First-principles data

Calculations on La3ZrO in Pm-3m with PBEsol (remark: without LO-TO splitting) yield a highest phonon wavenumber at q = 0 (without LO–TO splitting) of 324 cm⁻¹.
With r2SCAN, we obtain for TaSi in Cmcm (remark: without LO-TO splitting) a highest phonon wavenumber at q = 0 (without LO–TO splitting) of 469 cm⁻¹.
Calculations on BaLa2Zn2 in Cmmm with r2SCAN (remark: without LO-TO splitting) yield a highest phonon wavenumber at q = 0 (without LO–TO splitting) of 164 cm⁻¹.
Calculations on Sc3Rh2Zn in P4/mmm with HSE06 yield a formation energy per atom of -0.97 eV atom⁻¹.